First-principles data

Pd4Ni in Fmmm | DFT (PBEsol) | net spin moment 0.40 μB/atom
Co4N in Pm-3m | DFT-LDA | net spin moment 1.20 μB/atom
OsAgO4 in I-4, No. 82 | HSE06 hybrid DFT | net spin moment 0.17 μB/atom
CrZrAs2 in P-3m1 | DFT-LDA | net spin moment 0.00 μB/atom
gamma′-Ni3Al in Pm-3m | r2SCAN+rVV10 | net spin moment 0.22 μB/atom [observed: saturation moment per atom 0.0563 μB (magnetization measurement)]
Sc2MnNi2Sn in P-3m1, No. 164, at the lattice parameters of Sc2MnRu2Sn | PBEsol+SOC | net spin moment 0.65 μB/atom
CaZrCo2 in P4/mmm, No. 123, at the lattice parameters of CaZrIr2 | DFT-LDA | net spin moment 0.00 μB/atom
CuMn2As2O8 in P-1, No. 2 | HSE06 hybrid DFT | net spin moment 0.85 μB/atom
CuNiO2 in C2/m, No. 12 | HSE03 (remark: doubtful: it relaxed to a cell whose proportions differ from the given one's by over 8%) | net spin moment 0.25 μB/atom
NiY2SiO6 in R-3, No. 148 | DFT (PBEsol) | net spin moment 0.20 μB/atom
Cr2InGaO6 in Pm, No. 6, at the lattice parameters of Mo2InGaO6 | r2SCAN meta-GGA | net spin moment 0.60 μB/atom
NaMnCl3 in R-3 | r2SCAN meta-GGA | net spin moment 1.00 μB/atom